Computed values

Calculations on monoclinic Hf<sub>0.5</sub>Zr<sub>0.5</sub>O<sub>2</sub>, space group P21/c, doped with beryllium (3.12% of cation sites) and containing 1.56% compensating oxygen vacancies (film constrained in plane to the (001) net of the polar phase, biaxially strained by +2%, own lowest-energy orientation, alloy modeled by one Zr<sub>16</sub>Hf<sub>15</sub>BeO<sub>63</sub> SQS) with r2SCAN+rVV10 yield a mean Born effective charge on Be atoms of 2.03 e, a mean Born effective charge on Hf atoms of 5.16 e, a mean Born effective charge on Zr atoms of 5.22 e and a mean Born effective charge on O atoms of -2.59 e.

With DFT-LDA, we obtain for (Ba, Ta) co-doped rutile TiO<sub>2</sub> with 1 Ba and 2 Ta on Ti sites in 16 formula units (space group P1, lowest-energy configuration sampled, fully relaxed at zero pressure, a ≤ b in the parent rutile frame) (remark: the same calculation in r2SCAN+rVV10 missed its lab check; the rutile cell is partly reconstructed; the rutile cell can't hold a distortion that may lower it; the cell is polar, so this may be a frozen ferroelectric's response; undoped rutile TiO2 comes out much too soft) a soft-mode frequency (E ∥ a) of 90 cm-1, a soft-mode wavenumber along b of 153 cm-1, a soft phonon frequency for polarization along c of 57 cm-1, a soft-mode fraction of the ionic dielectric constant along a of 0.12, a soft-mode fraction of the ionic dielectric constant along b of 0.37 and a proportion of the ionic dielectric response along c arising from the soft phonon of 0.25.

With r2SCAN+rVV10, we obtain for a regular Si-O bond near the interface of Al2O3 on Si(001) (0.0 Å into the Si from interface 1, the upper (001) face of Si against Al2O3, total charge 0, reaction: Si-O + H2O → Si-OH + H-O) (remark: one path at one site in one model; the bonds that change differ from those named; not checked against measurements) a ΔE<sub>IS</sub> vs. neutral site + H<sub>2</sub>O(g) of -0.50 eV, an apparent activation energy relative to the separated neutral site and gas-phase H<sub>2</sub>O of 1.63 eV and an E<sub>FS</sub> relative to neutral site + H<sub>2</sub>O(g) of 0.77 eV.

With r2SCAN+rVV10, we obtain for aluminum and silicon co-doped monoclinic Hf<sub>0.5</sub>Zr<sub>0.5</sub>O<sub>2</sub> (P21/c) on 12.5% and 6.25% of cation sites respectively, with 3.12% of O sites vacant for charge compensation (σ = 0, single SQS configuration, Hf<sub>13</sub>Zr<sub>13</sub>Al<sub>4</sub>Si<sub>2</sub>O<sub>62</sub>) an effective CN of Si of 4.0, a mean interatomic distance from Si to its bonded neighbors of 1.649 Å, an effective CN of O of 2.8 and a mean interatomic distance from O to its bonded neighbors of 2.019 Å.

With HSE06 ΔSCF on r2SCAN+rVV10 geometries, we obtain for a surface Hf atom (bonded to 6 O, and to O of the adsorbate; 1.6 Å below the adsorbate-free surface's top heavy atom; one of 2 alike) beside the adsorbed product of the step O-H* + MoO2Cl2 → O-MoO2Cl* + HCl on hydroxylated monoclinic HfO<sub>2</sub>(-111) surface (2.3 terminal OH/nm², 2.3 bridging OH/nm²) (surface coverage 0.76 nm⁻²) (remark: its lab check passed, but had no case like this; the product may have lower forms; less sure for a transition metal in a compound) a Hf 4f7/2 binding energy shift relative to the substrate peak of 0.17 eV.

Calculations on the elementary step HCOOH* → CHOH* + O* on Br-covered Mo(110) with 5.3 preadsorbed Br atoms per nm² (cell cross-section 1.12 nm^2) with RPBE//rev-vdW-DF2 (remark: the barrier may be too high, as the path starts above the reactants' lowest state) yield a TS energy shift, covered minus clean surface, gas-referenced of 0.73 eV.

Calculations on an In atom (neighbours O at 2.06, 2.10, 2.31 and 2.32 Å; H at 1.72 Å; nearest metal Zn at 3.08 Å; 1.72 Å from the defect) at an O vacancy holding one H (charge +1; as H on metal; the missing O was bonded to 2 In and 2 Zn; nearest metals In at 1.9 Å, Zn at 2.5 Å, In at 2.6 Å, Zn at 3.0 Å and Zn at 3.4 Å) in amorphous In-Ga-Zn oxide (In:Ga:Zn = 1:1:2) with HSE06 on r2SCAN geometries (remark: such values missed their lab check, which had only other elements; a learned potential made the glass; the sign means little, as η is near 1) yield a ¹¹⁵In quadrupolar coupling constant C_Q of -390 MHz and an asymmetry parameter η of the electric field gradient tensor of 0.92.

Calculations on a complex of a carbon-on-nitrogen substitution and a carbon-on-nitrogen substitution in beta-Si<sub>3</sub>N<sub>4</sub> (charge -1, spin 1/2, on the N site with 3 Si at a mean 1.73 Å and the N site with 3 Si at a mean 1.73 Å, about C3h symmetry, nucleus: N with 3 Si at 1.70 to 1.74 Å, 2.89 Å from the atom with the most spin, mean of 3 alike) with r2SCAN on HSE06 geometries (remark: this charge is never the stable one) yield a ¹⁴N quadrupole coupling constant e²qQ/h of -2.11 MHz and a Voronoi atomic spin population ρ of 0.002 electrons.

Calculations on a complex of a nitrogen-on-oxygen substitution and an interstitial copper atom in low quartz (SiO<sub>2</sub>) (charge -1, spin 1/2, about C1 symmetry, nucleus: Si with 4 O at 1.65 to 1.74 Å and 1 Cu at 2.31 Å, 2.31 Å from the atom with the most spin) with PBEsol on HSE06 geometries (remark: this charge is never the stable one) yield a Voronoi atomic spin population ρ of 0.204 electrons.

With r2SCAN+rVV10, we obtain for the etch step *RuO3 + *O → RuO4(g) (the Ru is an adatom, and takes O from the terrace) on Ru(0001) with 1.0 O/nm² on the terrace (1.01 nm^2 surface supercell) a zero-point correction to the reaction energy to the separated products of 0.00 eV.

With LAK on r2SCAN+rVV10 geometries, we obtain for Ta-doped 2H-WS<sub>2</sub> (P63/mmc) with 2% of W sites substituted (3.7×10²⁰ cm⁻³) (layered bulk, periodic dopants (q = 0), undoped r2SCAN+rVV10 cell, w/o SOC) (remark: the same calculation in HSE06 missed its lab check) a rigid-band optical effective mass of the undoped host along the c axis at the same hole density of 0.753 m_0 and a m<sub>opt</sub>,⊥c of the pristine host under rigid-band hole doping to the same carrier concentration of 0.665 m_0.

With LAK on r2SCAN geometries, we obtain for an O atom (neighbours Ga at 1.87 Å (which has 4 O), Ga at 1.89 Å (4 O), Zn at 2.01 Å (3 O); 2.61 Å from the defect) at an O vacancy (charge +1; the missing O was bonded to 4 Zn; nearest metals Zn at 1.8 Å, Zn at 2.4 Å, Zn at 2.5 Å, Zn at 2.5 Å and Ga at 3.2 Å) in amorphous Ga-Zn oxide (Ga:Zn = 1:2) (remark: a learned potential made the glass; this form is never the stable one in HSE06) a local s spin magnetization inside the PAW sphere of 0.008 electrons and a p-orbital spin population in the atom's PAW sphere of 0.040 electrons.

Calculations on the gas-phase ligand-exchange reaction SiH(CH<sub>3</sub>)<sub>3</sub> + Al(CH<sub>3</sub>)<sub>3</sub> → Si(CH<sub>3</sub>)<sub>4</sub> + AlH(CH<sub>3</sub>)<sub>2</sub> with ωB97M-V//ωB97X-D3(BJ) (remark: not checked against measurements) yield an activation enthalpy at 298 K relative to the separated reactants on the singlet surface of 90.9 kJ/mol.

Calculations on a Ta atom (in C8H24N4Ta; bonded to 4 N, and to O of the surface) of the adsorbed product of the step Ta(NMe2)5 → Ta(NMe2)4* + NMe2* on pristine surface of amorphous InGaZnO<sub>4</sub> (surface coverage 0.86 nm⁻²) with r2SCAN ΔSCF on r2SCAN+rVV10 geometries (remark: its lab check passed, but had no case like this; one small patch, and a learned potential made the glass; its calibration, in a metal, may not carry over; the product may have lower forms; less sure for a transition metal in a compound) yield a Ta 4f7/2 binding energy (referenced to the vacuum level of the adsorbate-free surface, calibrated to one measured line) of 30.77 eV.

With ωB97M-V//r2SCAN+rVV10, we obtain for the reaction SiHCl3 → SiHCl2* + Cl* (opening one of the surface's Si-Si bonds) on H/Si(100)-(2×1) at one H per dimer atom (simulation cell cross-section 1.18 nm²) (remark: r2SCAN+rVV10 missed its lab check on barriers; a lower path may exist) an E<sub>TS</sub> − E<sub>IS</sub>, with the adsorbed state as initial state (IS) of 2.56 eV and an E<sub>TS</sub> relative to the separated reactants of 2.17 eV.

Calculations on the reaction [C2H3O2]* + Mo(PhEt)2 → [C2H3O2]Mo(PhEt)* + PhEt (Mo(PhEt)2 = bis(ethylbenzene)molybdenum) at a full inhibitor layer of acetic acid (bound by AcOH → C2H3O2* + ½ H2; 5.6 per nm²) on bare TiN(100) surface (A = 1.78 nm², P = 10 Pa) with transition-state theory on optB88-vdW//r2SCAN+rVV10 (remark: not checked against measurements; a spectator ligand has slipped on or left its metal; an unconfirmed saddle; with estimated vibrations) yield an Arrhenius activation energy at 250 °C, relative to the adsorbed state of 3.47 eV, a log10 of the forward rate constant from the adsorbed state (s⁻¹) at 250 °C of -20.6, a log10 of the reverse rate constant in s⁻¹ at 250 °C of -1.8 and a log10 of the reaction probability per impingement at T = 250 °C of -33.0.